DFT results

1. Fe<sub>8</sub>N, film with its surfaces parallel to the (101) planes, ~8 Å thick, outermost Fe replaced by Co: DFT-PBEsol magnetization M 1.98 μB/atom
2. σ-Ni<sub>2</sub>O<sub>7</sub>P<sub>2</sub>(010) surface, slab thickness = 4.9 Å: BEEF-vdW (remark: not the ground state) magnetization M 0.36 μB/atom
3. orthorhombic CdO<sub>3</sub>V(100) surface (space group Pnma, No. 62), slab thickness = 21.4 Å: r²SCAN+D3(BJ) magnetization M 0.20 μB/atom
4. orthorhombic CuFePd<sub>3</sub> (space group Cmcm, No. 63): HISS magnetization M 0.79 μB/atom
5. cubic NiRh<sub>2</sub>Sn (space group Fm-3m, No. 225): hybrid DFT (HSE06) magnetization M 0.35 μB/atom [experiment: saturation moment per atom 0.15 μB (L2_1 Heusler, 4.2 K, in 66 kOe field)]
6. monoclinic Mn<sub>2</sub>S<sub>6</sub>Ti (space group C2/m, No. 12): DFT (r2SCAN) magnetization M 0.67 μB/atom
7. orthorhombic CuF<sub>3</sub>Na(100) surface (space group Pnma, No. 62), slab thickness = 11.1 Å: DFT (r2SCAN) (remark: doubtful: two programs disagree under PBEsol) magnetization M 0.20 μB/atom
8. FePt5Ni6 (space group Immm): r²SCAN+rVV10 magnetization M 0.85 μB/atom
9. tetragonal Al<sub>2</sub>Co<sub>2</sub>IrNiTi<sub>2</sub> (space group P-4m2, No. 115): N12 magnetization M 0.10 μB/atom
10. tetragonal Cu<sub>3</sub>Ni<sub>4</sub>(100) surface (space group I4/mmm, No. 139), slab thickness = 6.2 Å: DFT-PBEsol magnetization M 0.31 μB/atom
11. VNbO4 (space group Cmm2), (100) surface, 6.6 Å film: r²SCAN+SOC magnetization M 0.33 μB/atom
12. rhombohedral CoNi<sub>3</sub> (space group R-3m, No. 166): DFT-PBEsol magnetization M 0.87 μB/atom [experiment: Co0.25Ni0.75 (alloy, Fm-3m): saturation moment per atom 0.89 μB]
13. rhombohedral CrHf<sub>2</sub>Mn<sub>3</sub> (space group R-3m, No. 166): DFT (r2SCAN) (remark: doubtful) magnetization M 0.51 μB/atom
14. tetragonal CoFe<sub>3</sub>Pt<sub>4</sub>(110) surface (space group P4/mmm, No. 123), slab thickness = 7.6 Å: WC magnetization M 1.61 μB/atom
15. FrOsF6 (space group R-3): hybrid DFT (HSE06) magnetization M 0.38 μB/atom
16. Co4Pt3Pd2Ni (space group P4/mmm), (110) surface, 3.8 Å film: hybrid DFT (HSE06) (remark: doubtful: the cells may be in different spin or electronic states, so their differences needn't come from the stated change) magnetization M 1.20 μB/atom
17. monoclinic Cr<sub>2</sub>S<sub>4</sub>Zr(001) surface (space group C2/m, No. 12), slab thickness = 16.2 Å: DFT (r2SCAN) magnetization M 0.92 μB/atom
18. tetragonal Br<sub>5</sub>Cs<sub>2</sub>MoO(100) surface (space group I4mm, No. 107), slab thickness = 7.5 Å: HISS magnetization M 0.11 μB/atom
19. U2Rh2In (space group P4/mbm), (100) surface, 3.8 Å film: BEEF-vdW magnetization M 0.92 μB/atom
20. orthorhombic Co<sub>5</sub>FeZr<sub>6</sub> (space group Cmmm, No. 65): HISS magnetization M 0.42 μB/atom
21. RhNi4 (space group I4/m), (110) surface, 7.9 Å film: DFT (LDA) magnetization M 0.68 μB/atom
22. Np2Pd2In (space group P4/mbm): MGGAC (remark: not the ground state) magnetization M 1.51 μB/atom
23. Fe4Pt4Ni (space group I4/mmm), (100) surface, 16.1 Å film: DFT (r2SCAN) magnetization M 1.67 μB/atom
24. orthorhombic Fe<sub>5</sub>Si(010) surface (space group Cmmm, No. 65), slab thickness = 11.8 Å: N12 magnetization M 1.49 μB/atom
25. hexagonal FeGa<sub>3</sub>Nb<sub>2</sub>(10-10) surface (space group P6<sub>3</sub>/mmc, No. 194), slab thickness = 8.7 Å: HISS (remark: doubtful) magnetization M 0.34 μB/atom
26. Zn2Al2InMnS8 (space group C2/m): hybrid DFT (HSE06) magnetization M 0.29 μB/atom
27. tetragonal Ga<sub>2</sub>Mn<sub>5</sub>Zn(100) surface (space group I4/mmm, No. 139), slab thickness = 7.5 Å: DFT-PBEsol (remark: doubtful: the cells may be in different spin or electronic states, so their differences needn't come from the stated change) magnetization M 1.23 μB/atom
28. AuCrTe2 (space group R-3m), (11-20) surface, 5.9 Å film: DFT-PBEsol magnetization M 0.75 μB/atom
29. ZrWCoSi2 (space group I-4m2): BLYP magnetization M 0.23 μB/atom
30. orthorhombic Al<sub>2</sub>Mn(010) surface (space group Fddd, No. 70), slab thickness = 3.9 Å: hybrid DFT (HSE06) magnetization M 1.16 μB/atom
31. trigonal Ag<sub>3</sub>CoCu<sub>2</sub> (space group P3m1, No. 156): BEEF-vdW magnetization M 0.27 μB/atom
32. monoclinic HfSe<sub>8</sub>Ti<sub>2</sub>V (space group P2/m, No. 10), 2D sheet, 1L: r²SCAN+D3(BJ) magnetization M 0.10 μB/atom